{"formula": "Sc8ZrC6", "sg": "R-3", "case": "at 1.5 GPa", "xc": "DFT-r2SCAN", "average DOS within approximately ±0.4 eV of the Fermi level [states/eV per atom]": 0.423}
{"formula": "ScB12", "sg": "Fm-3m", "case": "at 3 GPa", "xc": "WC", "average DOS within approximately ±0.4 eV of the Fermi level [states/eV per atom]": 0.079}
{"formula": "BaNb5O8", "sg": "P4/m", "case": "+1.5% biaxial strain in the (001) plane", "xc": "DFT (LDA)", "average DOS within approximately ±0.4 eV of the Fermi level [states/eV per atom]": 0.206}
{"formula": "Ir3CuAl4", "sg": "I4/mmm, No. 139", "case": "I4/mmm site ordering, fraction of unlike pairs = 42%", "xc": "OFR2", "average DOS within approximately ±0.4 eV of the Fermi level [states/eV per atom]": 0.275}
{"formula": "BaV5O8", "sg": "P4/m, No. 83", "case": "fixed BaNb5O8 cell", "xc": "DFT-HSE06", "average DOS within approximately ±0.4 eV of the Fermi level [states/eV per atom]": 0.184}
{"formula": "Li3MgCr2Pd18", "sg": "I4mm, No. 107", "xc": "DFT-PBEsol", "remark": "not the ground state", "average DOS within approximately ±0.4 eV of the Fermi level [states/eV per atom]": 1.033, "spin polarization near the Fermi level [%]": 20.82, "largest atomic spin magnetic moment [μ_B]": 2.790}
{"formula": "Sc8SnP6", "sg": "R-3, No. 148", "case": "at 1.5 GPa", "xc": "DFT-PBEsol", "average DOS within approximately ±0.4 eV of the Fermi level [states/eV per atom]": 0.607, "G_VRH [GPa]": 29.81, "Young's modulus E in the Hill approximation [GPa]": 77.30, "second-order elastic constant C11 [GPa]": 108.5, "second-order elastic constant C12 [GPa]": 51.19, "second-order elastic constant C13 [GPa]": 55.57}
{"formula": "Co2AgAl4", "sg": "R-3m, No. 166", "case": "FM state", "xc": "DFT-r2SCAN", "average DOS within approximately ±0.4 eV of the Fermi level [states/eV per atom]": 0.454, "spin polarization near the Fermi level [%]": -30.73, "largest atomic spin magnetic moment [μ_B]": 0.974}
{"formula": "ordered VSnS3.5Se0.5", "sg": "P3m1, No. 156", "xc": "PBEsol+SOC", "average DOS within approximately ±0.4 eV of the Fermi level [states/eV per atom]": 0.396, "largest atomic spin magnetic moment [μ_B]": 1.136, "maximum absolute site-resolved orbital moment m_orb [μ_B]": 0.014}
{"formula": "Pt9LiAg2", "sg": "P-3m1, No. 164", "case": "biaxially strained by +1.6% in the (0001) plane", "xc": "OFR2", "average DOS within approximately ±0.4 eV of the Fermi level [states/eV per atom]": 0.815}
{"formula": "ordered SnS1.25Se0.5Te0.25", "sg": "P3m1, No. 156", "case": "ε = -2.25% along [11-20], all other strain components zero", "xc": "SOGGA", "average DOS within approximately ±0.4 eV of the Fermi level [states/eV per atom]": 0.163}
{"formula": "Nb7Ni", "sg": "R-3m, No. 166", "xc": "DFT-PBEsol", "average DOS within approximately ±0.4 eV of the Fermi level [states/eV per atom]": 0.972}
{"formula": "Co2Ni3PtSn6", "sg": "Pm, No. 6", "xc": "DFT-PBEsol", "average DOS within approximately ±0.4 eV of the Fermi level [states/eV per atom]": 0.422}
{"formula": "In6AlSb6As", "sg": "R3m, No. 160", "case": "at 2 GPa", "xc": "DFT-r2SCAN", "average DOS within approximately ±0.4 eV of the Fermi level [states/eV per atom]": 0.049}
{"formula": "TaNb5C6", "sg": "R32, No. 155", "case": "biaxially strained by -1% in the (0001) plane", "xc": "DFT-r2SCAN", "average DOS within approximately ±0.4 eV of the Fermi level [states/eV per atom]": 0.399, "E_strain [meV per atom]": 4.683, "mean in-plane stress σ∥ (positive = tensile) [GPa]": -5.748}
{"formula": "ordered MoVS0.5Te3.5", "sg": "P3m1, No. 156", "case": "under uniaxial strain of +1% in the [0001] direction", "xc": "TASK", "average DOS within approximately ±0.4 eV of the Fermi level [states/eV per atom]": 0.312, "spin polarization near the Fermi level [%]": 25.22, "largest atomic spin magnetic moment [μ_B]": 1.656}
{"formula": "NbSTe", "sg": "Cm, No. 8", "case": "at 1.5 GPa", "xc": "r²SCAN+rVV10", "remark": "doubtful: the average over energy may be far from the value at the Fermi level itself, and can even change the other way", "average DOS within approximately ±0.4 eV of the Fermi level [states/eV per atom]": 0.621}
{"formula": "Ti4PtNiAl6", "sg": "Imm2, No. 44", "case": "biaxially strained by +1% in the (001) plane", "xc": "vdW-DF-cx", "average DOS within approximately ±0.4 eV of the Fermi level [states/eV per atom]": 0.719}
{"formula": "ordered Hf0.25Zr0.25Ti0.5Te2", "sg": "P2/m, No. 10", "case": "under uniaxial strain of -0.75% in the [100] direction", "xc": "r²SCAN+D3(BJ)", "average DOS within approximately ±0.4 eV of the Fermi level [states/eV per atom]": 0.378, "E_strain [meV per atom]": 0.425, "tension-positive uniaxial stress [GPa]": -0.619}
{"formula": "CaGaP2O8", "sg": "C2/m, No. 12", "xc": "AM05", "average DOS within approximately ±0.4 eV of the Fermi level [states/eV per atom]": 0.574}
{"formula": "bismuth monotelluride", "sg": "P63/mmc, No. 194", "xc": "MS1", "average DOS within approximately ±0.4 eV of the Fermi level [states/eV per atom]": 0.579, "ΔE relative to the B1 phase [meV per atom]": 60.93}
{"formula": "Mg3Sn3Se4Te2", "sg": "C2/m, No. 12", "xc": "rMS-RPBEl", "average DOS within approximately ±0.4 eV of the Fermi level [states/eV per atom]": 0.069}
{"formula": "Ni9AuSn2", "sg": "P4/mmm, No. 123", "case": "fixed Ni9InSn2 cell", "xc": "DFT-PBEsol", "average DOS within approximately ±0.4 eV of the Fermi level [states/eV per atom]": 1.248, "spin polarization near the Fermi level [%]": -21.61, "largest atomic spin magnetic moment [μ_B]": 0.343}
{"formula": "cubic spinel magnesium manganite", "sg": "Fd-3m, No. 227", "xc": "DFT-r2SCAN", "average DOS within approximately ±0.4 eV of the Fermi level [states/eV per atom]": 0.517, "spin polarization near the Fermi level [%]": 99.99, "largest atomic spin magnetic moment [μ_B]": 3.821}